When Ge₂O₆SrZn (space group C2/c, monoclinic) is calculated with DFT (r2SCAN), the Zn 3d electron count per atom (filled states) is 9.9, the Zn 3d-band center vs. VBM (occupied states) is -3.92 eV, the Ge 4s electron count per atom (filled states) is 0.5, the Ge 4s-band center vs. VBM (occupied states) is -7.09 eV, the Ge 4p electron count per atom (filled states) is 1.0 and the Ge 4p-band center vs. VBM (occupied states) is -3.71 eV.